RPBE//rev-vdW-DF2 predicts that the reaction Al(CH3CH(CH2)CH3)2(iPr-amd)* → Al(CH3CH(CH2)CH3)(iPr-amd)* + CH3CH(CH2)CH3* on Al-terminated Ni2Al3(10-11) (iPr-amd: N,N'-diisopropylacetamidinate) (remark: this method puts whole depositions too far uphill) has a reaction energy E$_{rxn}$, non-interacting separate adsorbates of -1.36 eV. rev-vdW-DF2 gives outward transport of oxygen atoms at the RuAl (100) facet terminated by aluminum (O coverage 5.6 atoms/nm² (4 per cell), most weakly bound atom moving from its most stable subsurface site (depth ≤ 2.15 Å) to its most stable surface site, the rest staying adsorbed) (remark: not checked against measurements; metastable, as a structure with another adatom moved lies lower; the saddle leads to a state with another adatom moved; not the effective barrier, as the route passes a lower minimum that would trap the atom) an E$_{TS}$ − E$_{IS}$ without zero-point energy of 0.19 eV. transition-state theory on RPBE with r²SCAN+rVV10's prefactor predicts that a single Co adatom on two layers of pseudomorphic Ta on Mo(110) (remark: not checked against measurements; functionals disagree on its spin; the added element's arrangement is assumed) has a jump rate per path along the easiest diffusion direction at 25 °C of 17000 s⁻¹, a jump rate per path along the easiest diffusion direction at 100 °C of 730000 s⁻¹, a jump rate per path along the easiest diffusion direction at 250 °C of 5.2e+07 s⁻¹ and a jump rate per path along the easiest diffusion direction at 400 °C of 5.6e+08 s⁻¹. ωB97M-V/C-PCM//B3LYP-D4 gives the oxidation of the Ge-Ge bond in the Ge(GeH$_{3}$)$_{3}$-GeH$_{3}$ cluster (a model for germanium) by CH3C(O)OOH in the presence of HF in aqueous medium (+3 explicit H2O, [preassociated etchant] = 1 M, one-step oxidation) (remark: this method missed its lab check) a complexation free energy at 25 °C (reactant complex minus separated reactants) of 39.4 kJ/mol and a G$_{rel}$ of the product complex (25 °C, reference: infinitely separated reactants) of -307.9 kJ/mol. hybrid DFT (HSE06) predicts that the complex formed by nitrogen in an interstitial position and titanium replacing hafnium in monoclinic HfO$_{2}$ (total magnetic moment 0 μB for q = +3 and 1 μB for q = +2, metastable configuration at q = +3) (remark: such values missed their lab check) has a Franck–Condon relaxation energy in charge state +3 after a vertical transition from charge state +2 of 1.35 eV, a Huang–Rhys factor in charge state +3, starting from the geometry of charge state +2 of 31, a ħω_eff, charge state q = +3, along the +3/+2 configuration coordinate of 39 meV, a Franck–Condon relaxation energy in charge state +2 after a vertical transition from charge state +3 of 1.43 eV, a Huang–Rhys factor in charge state +2, starting from the geometry of charge state +3 of 33 and a ħω_eff, charge state q = +2, along the +3/+2 configuration coordinate of 38 meV. DFT (r2SCAN) gives O replacing a dangling-bond N atom whose back-bonds go to two Si and one Ga, near an interface of Si$_{3}$N$_{4}$ on polar Al$_{0.25}$Ga$_{0.75}$N (amorphous Si$_{3}$N$_{4}$ on Al$_{0.25}$Ga$_{0.75}$N(0001) (metal polarity), interface 1, 1.4 Å into the Si$_{3}$N$_{4}$) (remark: one site in one model; one charge is only metastable; the glass itself may hold the carrier; the defect moves or rebonds away from this site; its depth differs with its charge; the same calculation in HSE06 missed its lab check) an ε(0/-2) − E$_{VBM}$, Al$_{0.25}$Ga$_{0.75}$N of 3.23 eV. PBEsol with a finer k-mesh on r²SCAN+rVV10 geometries predicts that a shorted capacitor of wurtzite AlN (0001) between Pt(111) electrodes (8 cation planes thick, fcc Pt strained to fit the film, abrupt single-domain model, with 2/3 N added for each outermost cation at its top interface, polarized toward the top interface) (remark: the same calculation in HSE06 missed its lab check; an electrode reconstructed) has a Schottky barrier for electrons Φ$_{Bn}$ (P away from the contact) of 2.99 eV, an n-type Schottky barrier with polarisation pointing towards the interface of 2.77 eV, a hole barrier height for polarization directed away from the interface of 1.22 eV and a Schottky barrier for holes Φ$_{Bp}$ (P toward the contact) of 1.44 eV. PBEsol on HSE06 geometries gives the complex formed by scandium replacing aluminum and beryllium replacing aluminum in 2H-AlN (charge +1, spin 1, about C1 symmetry, nucleus: N with 1 Be at 1.71 Å, 2 Al at 1.94 to 1.97 Å and 1 Sc at 2.14 Å, 3.23 Å from the atom with the most spin) (remark: not a gapped ground state in this method) an isotropic hyperfine parameter A$_{iso}$ of ¹⁴N of 6.58 MHz, a ¹⁴N dipolar HFCC A$_{dip}$ (A∥ = A$_{iso}$ + 2A_dip) of 9.00 MHz, a quadrupolar coupling constant C$_{Q}$ for nitrogen-14 of 2.29 MHz and a spin-up minus spin-down electron count in the atom's Voronoi cell of 0.439 electrons. DFT (r2SCAN) predicts that the complex formed by a carbon self-interstitial and a silicon substitutional in C (Fd$\bar{3}$m) (ground-state configuration in each charge state) has a (+/0) donor level above the valence band of 0.42 eV, a rate of change with pressure of E$_{T}$ − E$_{V}$ for the (+1/0) level of 1 meV/GPa and a d(E$_{C}$ − E$_{T}$)/dp, +1/0 level of 5 meV/GPa. LAK on r²SCAN geometries predicts that an O atom (bonded to 2 Ga and 1 Zn; 3.39 Å from the defect) at an O vacancy (charge 0; the missing O was bonded to 1 In, 2 Ga and 1 Zn; nearest metals Ga at 1.5 Å, Zn at 1.7 Å, Ga at 2.3 Å, In at 2.3 Å and Ga at 3.5 Å) in amorphous oxide with a metal composition of In:Ga:Zn = 1:4:1 (remark: such values missed their lab check; a learned potential made the glass) has a ¹⁷O quadrupole coupling C_Q (eQV_zz/h) of 3.73 MHz. r²SCAN+rVV10 on rev-vdW-DF2 geometries predicts that an ordered monolayer of the amine C10H6F17N (R-NH2 → RNH2*, R = 1H,1H,2H,2H-perfluorodecyl) on bare (111)-oriented gold surface (2.75 × 10¹⁴ molecules/cm², 1 per cell) (remark: this kind of calculation missed its lab check; such changes were mostly too negative; without the herringbone reconstruction) has a work function shift relative to the uncoated surface of -1.23 eV. r²SCAN molecular dynamics predicts that one impact of a neutral 25 eV H atom on freestanding monolayer h-BN (incident along the normal, aimed at a point 0.1 Å from the highest B atom, on a line that passes 0.10 Å from B at the top and 1.38 Å from N at the top, slab at 0 K) (remark: one trajectory, not a mean) has a final kinetic energy E$_{k}$ of the atoms left behind after a 142 fs simulation of 2.38 eV, a ΔE$_{pot}$(t$_{end}$ = 142 fs) of 3.62 eV and an energy extracted by the damping forces emulating the rest of the solid over the whole 142 fs run of 0.12 eV. hybrid DFT (HSE06) predicts that the complex formed by zirconium replacing silicon and aluminum replacing silicon in α-quartz SiO$_{2}$ (charge 0, spin 1/2, about C1 symmetry, nucleus: Si with 4 O at 1.60 to 1.62 Å, 5.45 Å from the atom with the most spin) (remark: HSE06, which gave the structure, may spread the hole too far) has a spin-up minus spin-down electron count in the atom's Voronoi cell of 0.000 electrons. HSE06 (relaxed in HSE06) gives F_O in amorphous In-Ga-Zn-O (In:Ga:Zn = 5:1:6) (O site, defect-free cell: d(O–Zn) = 1.97, 2.33 Å, d(O–In) = 2.05, 2.12 Å) (remark: a learned potential made the glass; not checked against measurements; one site in one model; includes a lasting rearrangement of the glass) a Fermi level, counted upwards from the conduction band minimum, at which the ion takes two electrons and parts into a neutral O vacancy and a distant ion (charge +1) of 0.37 eV. hybrid DFT (HSE06) gives polar orthorhombic (Pca21) Hf$_{0.5}$Zr$_{0.5}$O$_{2}$ with C on 3.12% of the anion sites and compensating vacancies on 3.12% of the O sites (unstressed, disorder represented by a single Hf$_{16}$Zr$_{16}$C$_{2}$O$_{60}$ quasirandom cell) (remark: not checked against measurements) a unit-cell dimension a of 5.230 Å, a b lattice parameter of 5.070 Å and a lattice constant c of 5.092 Å. rev-vdW-DF2 predicts that O$_{2}$(ads) on O-precovered Ir(211) with an O areal density of 9.1 × 10^14 cm⁻² (1.09 nm² of surface per periodic cell) (remark: the layer rearranges into a higher form than its reference, and a lower one may exist; the layer has a lower arrangement that the search missed; the search may have missed a lower arrangement of the layer) has a total net Bader charge summed over the adsorbate atoms of -0.61 e, a change in work function due to adsorption of 0.07 eV and a harmonic ν$_{max}$ of the adsorbate of 747 cm⁻¹.